| Crystal | Space group | Theory | Lowest ω_opt(Γ) (< 0 if imaginary) [cm-1] |
|---|---|---|---|
| ordered In0.5Ga0.5Te | P4/mmm | MACE-MPA-0 (machine-learned potential) | 25.92 |